Calculated properties

PBEsol run on VNb4Se8 (P6_3/mmc), S-for-Se substitution (S_Se) (3-fold site), 1 in 16 finished: density of states within about 0.4 eV of the Fermi level = 0.409 states/eV per atom, spin polarisation near the Fermi level = 30.64 %, net spin moment of the cell = 3.323 μB, largest spin moment on one atom = 1.543 μB
LDA run on ordered Ta0.5Nb0.5C (R-3m) finished: density of states within about 0.4 eV of the Fermi level = 0.334 states/eV per atom
PBE+D3(BJ) run on 1T-TiS2 finished: density of states within about 0.4 eV of the Fermi level = 0.214 states/eV per atom
PBE run on Si6C5Ge (P1) finished: density of states within about 0.4 eV of the Fermi level = 0.080 states/eV per atom